Within RPBE on r2SCAN geometries, Zr dissolved in AlOs (Pm-3m, #221) (element-rich limits at μ_i = μ_i(pure element) or where a vacancy formation energy reaches zero, other compounds neglected) (remark: the same calculation in r2SCAN missed its lab check; this route is in doubt) is found to have an activation energy for Os-vacancy-mediated diffusion at equilibrium under Os-rich conditions, referenced to the most stable site of 4.95 eV, an activation energy for Al-vacancy-mediated diffusion at equilibrium under Os-rich conditions, referenced to the most stable site of 5.57 eV, an activation energy for Os-vacancy-mediated diffusion at equilibrium under Al-rich conditions, referenced to the most stable site of 3.21 eV and an activation energy for Al-vacancy-mediated diffusion at equilibrium under Al-rich conditions, referenced to the most stable site of 6.73 eV.